Sr2LuFeO6 in Fm-3m, +1% biaxial strain in the (001) plane; TM (remark: not the ground state); net magnetic moment: 0.30 μB per atom
C10H18Br2N4S2Sn in P-1, +2.4% uniaxial strain along [010]; HSE06+D3(BJ) (remark: doubtful: the cells may differ in a second way, such as a distortion that only some of them made, so their differences needn't come from the stated change); theoretical smallest direct gap: 4.638 eV